{"compound": "Zr4FeGa", "space_group": "P4/mcc", "system": "(110) surface, 9.1 Å film", "method": "r2SCAN+rVV10", "γ_surf [J/m²]": 1.8}
{"compound": "TaCo", "space_group": "P63/mmc", "system": "(10-10) surface, 12.9 Å film", "method": "EAM (force field)", "γ_surf [J/m²]": 2.0}
{"compound": "tetragonal NiPt4Co3 (100) surface", "space_group": "I4/mmm", "system": "9.4 Å film", "method": "AM05", "remark": "doubtful: it includes the strain energy of another functional's geometry", "γ_surf [J/m²]": 2.8}
{"compound": "tetragonal Bi2Sc4O (100) surface", "space_group": "I4/mmm", "system": "8.6 Å film", "method": "MACE-MPA-0 (machine-learned potential)", "γ_surf [J/m²]": 0.8}
{"compound": "tetragonal SnBa4P (101) surface", "space_group": "P4/mmm", "system": "13.7 Å film", "method": "r2SCAN", "γ_surf [J/m²]": 0.4}
{"compound": "tetragonal AlGaBa (100) surface", "space_group": "P4/nmm", "system": "11.1 Å film", "method": "N12-SX", "remark": "doubtful: it includes the strain energy of another functional's geometry", "γ_surf [J/m²]": 0.8}
{"compound": "rhombohedral Zn3Mg2Se2Te3 (11-20) surface", "space_group": "R3m", "system": "4.3 Å film", "method": "MACE-MPA-0+D3(BJ) (machine-learned potential)", "γ_surf [J/m²]": 0.4}
{"compound": "monoclinic RuMgO4 (001) surface", "space_group": "P2/c", "system": "5.0 Å film", "method": "HSE06", "remark": "doubtful: it includes the strain energy of another functional's geometry", "γ_surf [J/m²]": 0.5}
{"compound": "tetragonal TaHfScO6 (100) surface", "space_group": "P42nm", "system": "4.8 Å film", "method": "r2SCAN", "γ_surf [J/m²]": 1.3}
{"compound": "CsNa2F3", "space_group": "Immm", "system": "(010) surface, 4.6 Å film", "method": "r2SCAN", "γ_surf [J/m²]": 0.3}
{"compound": "orthorhombic CuY2Mg2 (100) surface", "space_group": "Ibam", "system": "9.5 Å film", "method": "PET-OMat-S (machine-learned potential)", "γ_surf [J/m²]": 1.0}
{"compound": "Mg2C3", "space_group": "Pnnm", "system": "(001) surface, 7.4 Å film", "method": "HISS", "remark": "doubtful: it includes the strain energy of another functional's geometry", "γ_surf [J/m²]": 1.1}
{"compound": "Sr2NiCu", "space_group": "R3m", "system": "(11-20) surface, 8.3 Å film", "method": "BEEF-vdW", "remark": "doubtful: it includes the strain energy of another functional's geometry", "γ_surf [J/m²]": 0.7}
{"compound": "hexagonal BiSnPt2 (11-20) surface", "space_group": "P-6m2", "system": "10.6 Å film", "method": "r2SCAN+SOC", "γ_surf [J/m²]": 0.8}
{"compound": "tetragonal SnInAu4Sb2 (100) surface", "space_group": "I4/mmm", "system": "14.1 Å film", "method": "MS-B86bl", "remark": "doubtful: it includes the strain energy of another functional's geometry", "γ_surf [J/m²]": 0.4}
{"compound": "hexagonal TiPo (11-20) surface", "space_group": "P63/mmc", "system": "3.7 Å film", "method": "TM", "remark": "doubtful: it includes the strain energy of another functional's geometry", "γ_surf [J/m²]": 0.6}